Computed values

Task: estimate the HSE result for aluminum nitride (AlN) (temperature: 500).
Answer: phonon thermal conductivity in the direction of highest conductivity at 500 K from HSE06 Boltzmann transport calculations 163.31 W/m·K, Tr(κ_L)/3 of the isotope-pure crystal at 500 K from the phonon Boltzmann equation with HSE06 158.95 W/m·K, HSE06-BTE ratio of four-phonon to total scattering for heat-conducting modes at T = 500 K 4.3 %, phonon MFP at 50% of cumulative κ_L at 500 K from the HSE06 Boltzmann transport equation 93.8 nm, a-axis lattice thermal conductivity at 500 K (BTE, HSE06) 163.31 W/m·K and b-axis lattice thermal conductivity at 500 K (HSE06, phonon BTE) 163.31 W/m·K